{"formula": "GaIn3SSe3", "sg": "P3m1", "case": "point defect Ge(Ga), 1-in-4 replacement", "xc": "PBE+D3(BJ)", "substitution energy [eV]": 1.3}
{"formula": "NaLiTa2O6", "sg": "R3", "case": "Pb substituting for Na, 1 in 4", "xc": "PET-OMAD-S (machine-learned potential)", "substitution energy [eV]": 2.7}
{"formula": "InNTiZr", "sg": "P-6m2", "case": "point defect Pb(In) (next to 6 In and 6 Ti), 1-in-8 replacement", "xc": "r2SCAN", "substitution energy [eV]": 0.6}
{"formula": "PtS6Sn2", "sg": "P-3m1", "case": "point defect N(S) (site 1 of 3), 1-in-24 replacement", "xc": "LDA", "remark": "doubtful: it includes the strain energy of another functional's geometry", "substitution energy [eV]": 3.2}
{"formula": "Al2H3P3O9", "sg": "P63/m", "case": "F substituting for O (2-fold site), 1 in 18", "xc": "SevenNet-0 (machine-learned potential)", "substitution energy [eV]": 1.5}
{"formula": "GeHf3Rh3Si2", "sg": "P3", "case": "point defect Ga(Si) (next to 3 Hf and 6 Rh), 1-in-6 replacement", "xc": "PBEsol", "substitution energy [eV]": 0.7}
{"formula": "AlMo6Pt", "sg": "Pm-3", "case": "point defect Au(Pt), 1-in-4 replacement", "xc": "r2SCAN", "substitution energy [eV]": 1.3}
{"formula": "magnesium silicon nitride", "sg": "R-3m", "case": "point defect In(Mg), 1-in-7 replacement", "xc": "PBEsol", "substitution energy [eV]": 6.0}
{"formula": "Hf2Zr2CN3", "sg": "R3m", "case": "S substituting for N (next to 3 Hf and 3 Zr), 1 in 12", "xc": "PBE", "substitution energy [eV]": 2.4}
{"formula": "1T-hafnium diselenide", "case": "point defect Nb(Hf), 1-in-9 replacement", "xc": "PET-OMat-S+D3(BJ) (machine-learned potential)", "substitution energy [eV]": 2.0}
{"formula": "BaLaGaO4", "sg": "P212121", "case": "Cd substituting for Ga, 1 in 4", "xc": "PBE+D3(BJ)", "remark": "doubtful: it includes the strain energy of another functional's geometry", "substitution energy [eV]": 3.8}
{"formula": "hafnium titanate", "sg": "Pmn21", "case": "point defect Sc(Ti), 1-in-4 replacement", "xc": "PBE", "remark": "doubtful: it includes the strain energy of another functional's geometry", "substitution energy [eV]": 2.0}